| formula | space group | case | functional | remark | result |
|---|---|---|---|---|---|
| Si | - | rhenium interstitial defect (Re_i), N↑ − N↓ equivalent to 0 μB at q = +1 and 1 μB at q = 0 | r2SCAN meta-GGA | such values missed their lab check | emission bandwidth at 0 K for electron capture by a center of charge +1 0.06 eV; FWHM at 0 K of the luminescence from hole capture by a centre of charge 0 0.06 eV |
| β-Ga2O3 | C2/m | As on O's site, on the O site with 3 Ga neighbours at a mean 1.91 Å, net spin 0 μB at charge +3 and 1 μB at charge +2, in a metastable form at charge +3 | DD-r²SCAN | it has rearranged away from the named sites; a lower electronic state was found; one charge is never the lowest (negative U); the host also self-traps holes; such values missed their lab check | FWHM at 0 K of the luminescence from hole capture by a centre of charge +2 0.43 eV |
| 4H-SiC | - | gallium-for-silicon substitution complexed with a carbon vacancy (GaSi–VC), on the hexagonal site of Si and the quasi-cubic site of C, magnetic moment 1 μB at charge 0 and 0 μB at charge -1, metastable configuration at charge 0 | HSE06 hybrid DFT | such values missed their lab check | FWHM at 0 K of the luminescence from hole capture by a centre of charge -1 0.40 eV |
| monoclinic HfO2 | P21/c | Sn on Hf's site next to a vacancy of O, on the O site with 3 Hf neighbours at a mean 2.08 Å, net spin 0 μB at charge 0 and 1 μB at charge -1 | r2SCAN meta-GGA | the host also self-traps holes; such values missed their lab check | FWHM at 0 K of the luminescence from hole capture by a centre of charge -1 0.44 eV |
| α-quartz SiO2 | - | rhenium-for-silicon substitution (ReSi), N↑ − N↓ equivalent to 1 μB at q = +2 and 2 μB at q = +1 | r2SCAN meta-GGA | such values missed their lab check | emission bandwidth at 0 K for electron capture by a center of charge +2 0.62 eV |
| alpha-Al2O3 | R-3c | oxygen vacancy (VO), N↑ − N↓ equivalent to 0 μB at q = +2 and 1 μB at q = +1 | HISS | such values missed their lab check | emission bandwidth at 0 K for electron capture by a center of charge +2 0.78 eV; FWHM at 0 K of the luminescence from hole capture by a centre of charge +1 0.79 eV |
| wurtzite GaN | P63mc | Ru on Ga's site, net spin 3 μB at charge 0 and 4 μB at charge -1, in a metastable form at charge 0 | r2SCAN meta-GGA | a lower electronic state was found; the spin is unsure; such values missed their lab check | FWHM at 0 K of the luminescence from hole capture by a centre of charge -1 0.32 eV |
| HfZrO4 | Pc | magnesium-for-hafnium substitution (MgHf), N↑ − N↓ equivalent to 1 μB at q = -1 and 0 μB at q = -2 | HISS | one charge is never the lowest (negative U); such values missed their lab check | emission bandwidth at 0 K for electron capture by a center of charge -1 0.60 eV |
| beta-Si3N4 | - | rhenium-for-silicon substitution (ReSi), total magnetic moment 0 μB for q = -1 and 1 μB for q = -2, metastable configuration at q = -1 | DD-r²SCAN | one charge is never the lowest (negative U); such values missed their lab check | emission bandwidth at 0 K for electron capture by a center of charge -1 0.51 eV; FWHM at 0 K of the luminescence from hole capture by a centre of charge -2 0.52 eV |
| InGaZnO4 | P2/m | nitrogen-for-oxygen substitution complexed with an oxygen vacancy (NO–VO), ordered cations, at the O sites with nearest neighbours 2 Ga + 2 Zn (d_avg = 1.99 Å) and 2 Ga + 2 Zn (d_avg = 1.99 Å), spin moment 1 μB in the +2 charge state and 0 μB in the +1 charge state, with the +2 state in a metastable geometry | HSE06 hybrid DFT | the pair isn't bound at some charges; such values missed their lab check | emission bandwidth at 0 K for electron capture by a center of charge +2 0.48 eV |